We ran GGA-PBEsol on Cl on O's site next to a vacancy of O in monoclinic ZrO2 (P21/c) (in the lowest form on its migration path) (remark: a rival form or path lies close; not checked against measurements) and found that its lowest principal value of the elastic dipole tensor for q = +3, EF = E_VBM (positive = expansive) is 5.0 eV, its elastic dipole P_mid (intermediate eigenvalue, positive for outward expansion of the crystal), charge +3, EF = VBM is 10.1 eV and its P_max(q = +3, EF = E_VBM), largest eigenvalue of the elastic dipole tensor (positive = expansion) is 16.3 eV.